SnPbGe5Se5Te2 (Imm2)
functional: vdW-DF-C09
remark: doubtful: it includes the strain energy of another functional's geometry
enthalpy of mixing ΔH_mix from the Imm2 end members Sn2Ge5Se5Te2 and Pb2Ge5Se5Te2: 1.766 meV/atom